MACE-MPA-0+D3(BJ) (machine-learned potential) gives a 2D sheet of MoSTe (Pmmn) (2-layer-thick film) a cleavage energy of 0.56 J/m².